Calculated properties

4H-silicon carbide, Ga hopping between interstitial positions, path: the lowest for long-range travel within one plane, charge +1 by r2SCAN meta-GGA (remark: not checked against measurements) -> migration barrier 1.78 eV
Al substituting for Sc at the Al<sub>3</sub>Sc(111)/N-terminated WC-type TaN(0001) coincidence interface, one antisite atom per 0.87 nm², matched at 1:4 surface cells, rotated by 0°, TaN strained by -1.6% and -1.6% by r2SCAN meta-GGA (remark: not checked against measurements; an idealized interface, with no sites tried inside the TaN) -> segregation energy from a substitutional site in bulk Al3Sc (negative if bound) (most stable site) -1.06 eV
free-standing h-BN monolayer with an Al adatom by rev-vdW-DF2 (remark: such values missed their lab check) -> transition level above valence band (+1/0) 1.80 eV, transition level relative to the vacuum level (+1/0) -4.17 eV, transition level above valence band (0/-1) 4.43 eV, transition level relative to the vacuum level (0/-1) -1.54 eV
aqueous half-reaction [CoF3(H2O)3] + e⁻ ⇌ [CoF3(H2O)2]⁻ + H2O by ωB97M-V/C-PCM//B3LYP-D4 with no outer waters and a literature proton hydration energy (remark: the same calculation in ωB97M-V/SMD missed its lab check) -> standard reduction potential vs SHE 1.58 V
P21/c HfO<sub>2</sub> with 12.5% of the cations replaced by La, charge-balanced by O vacancies at 3.12% site concentration, clamped to the polar phase's (111) plane at +2% biaxial strain, in its own lowest orientation, one quasi-random Hf28La4O62 cell by r2SCAN meta-GGA (remark: not checked against measurements) -> mean static permittivity (at fixed strain) 20.2, static permittivity normal to the film (at fixed strain, with its long axis at about 55° to the film's normal, its twofold axis at about 55° to the film's normal and the normal within its obtuse angle) 20.5, mean optical permittivity 4.59, lowest principal static permittivity (at fixed strain) 17.5, middle principal static permittivity (at fixed strain) 20.4, highest principal static permittivity (at fixed strain) 22.6
Langmuir–Hinshelwood reaction SiH<sub>4</sub>* + F* → SiH<sub>3</sub>* + HF* on the Si termination of IrSi(011) (axis convention b < a < c) by optB88-vdW//rev-vdW-DF2 (remark: the same calculation in rev-vdW-DF2 missed its lab check) -> activation barrier from the separately adsorbed reactants 1.86 eV
amorphous In-Ga-Zn oxide (In:Ga:Zn = 2:1:1), O atom (neighbours Ga at 1.91 Å (which has 5 O), In at 2.06 Å (5 O), In at 2.09 Å (5 O)), defect-free, quenched sample 1, 1 eV broadening, energy scale calibrated to ZnO's measured peak by LAK with a full core hole on r2SCAN geometries (remark: such values missed their lab check; a learned potential made the glass) -> onset of the O K-edge absorption (where the cross-section reaches 0.25 Mb) 531.81 eV, centroid of the O K-edge absorption (over 528 to 548 eV) 538.76 eV, peak energy of the O K-edge absorption (1st of 4 peaks) 534.3 eV, peak energy of the O K-edge absorption (2nd of 4 peaks) 537.0 eV, peak energy of the O K-edge absorption (3rd of 4 peaks) 542.0 eV, peak energy of the O K-edge absorption (4th of 4 peaks) 546.4 eV
diamond (111) (H-terminated apart from the reacting site), reaction C2H2(g) → C2H2* (addition to dangling bonds; one C atom bonds to the bare site) at a bare C atom, a neighbouring C bears H, 0.88 nm² cell by transition-state theory on r2SCAN+rVV10 (remark: this method missed its lab check on barriers) -> log10 of the rate of crossing the barrier in s⁻¹ (from the gas at 1 Torr, per free site, 700 °C) 2.8, log10 of the rate of crossing the barrier in s⁻¹ (from the gas at 1 Torr, per free site, 900 °C) 3.0, log10 of the rate of crossing the barrier in s⁻¹ (from the gas at 1 Torr, per free site, 1100 °C) 3.1